When a defect pair of a vacant W site and interstitial H in 2H-tungsten disulfide (2H polytype, at the measured lattice, charge -2, Cs symmetry, local vibrational mode: the 3rd highest of 3, a bend or wag of H across its bond to S) is calculated with PBEsol, the harmonic frequency is 640 1/cm. When neutral hydrolysis of the Si–O bond in the Ti silicate model cluster SiF3-OTi(OH)3 in water (in neat water with 3 additional explicit waters, associative route) is calculated with PBE0-D3(BJ)/SMD//B3LYP-D4 (remark: this method missed its lab check; the change with temperature is unreliable; the vibrations don't confirm a saddle; the metal has fewer neighbors than in many solids, so may react far more easily than its film; the metal may hold too few waters; forms with a further bridge, which can be much lower, were left out), the log10 of the per-bond transition state theory rate in s⁻¹ at 80 °C in pure H2O is 3.9 and the log10 of the per-bond transition state theory rate in s⁻¹ at 160 °C in pure H2O is 3.8. We ran DD-PBE0 on HSE06 geometries on a defect pair of Ga replacing Hf and N replacing O in HZO in Pc (polar orthorhombic phase, Hf and Zr in alternate (001) planes, charge -1, spin 1/2, on the O site with 2 Hf and 1 Zr at a mean 2.11 Å, about C1 symmetry, nucleus: O with 1 Hf at 2.00 Å, 1 Ga at 2.10 Å and 1 Zr at 2.11 Å, 2.7 Å from the atom with the most spin) (remark: this charge is never the stable one; the sign means little, as η is near 1) and found that its nuclear quadrupole coupling constant of ¹⁷O is -1.85 MHz. When interstitial fluorine just below the silicon-terminated (111) surface of NiSi2 (F adlayer at 5.9 at./nm² (3 at./cell), most weakly held atom buried at its energetically preferred site 2.58–5.16 Å down, rest of the layer still on the surface) is calculated with rev-vdW-DF2, the lowest of the three F normal-mode frequencies in a rigid host is 166 1/cm, the wavenumber ν̃ of the second highest of three localised fluorine vibrations in a static lattice is 187 1/cm and the highest of the three vibrational frequencies of F (host atoms fixed) is 205 1/cm. When 1H-MoS2 monolayer (free-standing) with two nearest-possible S vacancies on opposite faces, plus one P atom is calculated with RPBE-D3(0) on r2SCAN+rVV10 geometries (remark: r2SCAN+rVV10 missed the one such barrier measured; bonds of the sheet break open; only between two bound sites, not for getting free; leaving the opening costs more; partly strain, at r2SCAN+rVV10's lattice constant), the barrier height for translocation through the sheet starting from where it lands is 2.14 eV. We ran r2SCAN on HSE06 geometries on a defect pair of F replacing O and Sc replacing Mg in magnesium oxide (charge 0, spin 1, about Cs symmetry, nucleus: O with 6 Mg at 2.10 to 2.14 Å, 3.59 Å from the atom with the most spin, mean of 2 alike) (remark: the ground state is unsure; in a test radical the isotropic part was over 25% off the all-electron value) and found that its isotropic ¹⁷O HFCC is -19.2 MHz and its ¹⁷O dipolar hyperfine coupling T (A∥ = a_iso + 2T) is -1.09 MHz. We ran PBEsol on HSE06 geometries on Tc replacing Si in beta-silicon nitride in P63/m (charge +2, spin 1/2, about Cs symmetry, nucleus: N with 2 Si at 1.78 to 1.79 Å and 1 Tc at 1.83 Å, 1.83 Å from the atom with the most spin) and found that its isotropic hyperfine parameter A_iso of ¹⁴N is -2.79 MHz, its ¹⁴N dipolar HFCC A_dip (A∥ = A_iso + 2A_dip) is 2.03 MHz, its CQ(¹⁴N) is 0.70 MHz and its Voronoi spin population of the atom is 0.024 electrons. We ran transition-state theory on r2SCAN+rVV10 on the ligand transfer F* + HI → I* + HF, which hands I to the added Zr atom (originally bonded to 6 F) on β-ZrF4(100) with one added ZrF4 unit (1.54 nm² cell) (remark: this method missed its lab check on barriers; the products lie above the transition state) and found that its log10 of the pseudo-first-order rate constant in s⁻¹ per free site, from the gas at 1 Torr and 150 °C is 1.9, its log10 of the pseudo-first-order rate constant in s⁻¹ per free site, from the gas at 1 Torr and 250 °C is 1.9, its log10 of the pseudo-first-order rate constant in s⁻¹ per free site, from the gas at 1 Torr and 350 °C is 2.0, its lg(k/s⁻¹) at 150 °C, reactant already adsorbed is 8.5, its lg(k/s⁻¹) at 250 °C, reactant already adsorbed is 9.2 and its lg(k/s⁻¹) at 350 °C, reactant already adsorbed is 9.6. We ran rev-vdW-DF2 on substitutional Rh on the Pt site adjacent to a Se vacancy in freestanding single-layer 1T-PtSe2 (remark: depends on the cell's size; not checked against measurements) and found that its binding energy (> 0 is attractive) for neutral defects is 0.40 eV. When the gas-phase ion-pair formation e⁻ + LaCl2(NEt2) → LaCl(NEt2)⁺ (rearranged) + Cl⁻ + e⁻ is calculated with r2SCAN-D4//ωB97X-D3(BJ) (remark: not checked against measurements), the thermochemical threshold Eth(0 K) is 6.74 eV. We ran r2SCAN+rVV10//rev-vdW-DF2 on the reaction Mo(PhMe)2* → Mo(cyclo[C(CH2)CHCHCHCHCH])(PhMe)* + H* on Mo(110) precovered with 9.1 O per nm² (cell cross-section 1.75 nm^2) (remark: the same calculation in rev-vdW-DF2 missed its lab check on clean surfaces' barriers; the barrier may be too high, as the path starts above the reactants' lowest state; the layer rearranges into a higher form than its reference, and a lower one may exist; it binds differently on the clean surface; the clean surface's cell may differ in width) and found that its ΔΔE_TS (covered − clean, each vs. gas phase) is 1.27 eV. We ran r2SCAN+rVV10 on a shorted capacitor of wurtzite Al0.67Sc0.33N (0001) between Pt(111) electrodes (8 cation planes thick, ordered alloy with zigzag chains of the rarer cation, fcc Pt strained to fit the film, abrupt single-domain model, with Sc in place of all the outermost cations at its top interface, polarized away from the top interface) (remark: the same calculation in HSE06 missed its lab check) and found that its n-type Schottky barrier with polarisation pointing away from the interface is 2.29 eV, its conduction-band offset from the electrode Fermi level (P toward the interface) is 2.11 eV, its p-type Schottky barrier with polarisation pointing away from the interface is 0.87 eV and its Schottky barrier for holes ΦBp (P toward the contact) is 1.05 eV.